DFT results

Formula & Symmetry & Case & Theory & Calculated band gap [eV] & experiment \\
\hline
SrMgAg$_4$Sn$_2$ & R-3m & - & OFR2 & 0.0 & - \\
Hf$_2$Nb$_2$WC$_5$ & R3m & (0001) biaxial strain, ε = -0.8% & vdW-DF-cx & 0.0 & - \\
AlIn$_3$Ge$_4$O$_{14}$ & R-3m & - & r2SCAN & 2.2 & - \\
C20H16Br2 & P-1 & -0.8% biaxial strain in the (001) plane & LDA & 3.2 & - \\
Sr$_2$MgBN$_3$ & P4/mmm & - & HSE06 & 1.4 & - \\
K$_4$Ta$_3$NbO$_{12}$ & Im-3m & (111) biaxial strain, ε = -2% & PBEsol & 1.9 & - \\
Pt4Ag3 & R3 & - & r2SCAN & 0.0 & - \\
Cu$_2$ZnSnSe$_4$ & I-42m & - & vdW-DF-cx & 0.0 & Cu2ZnSnSe4 (kesterite): band gap 1.0 eV (direct) \\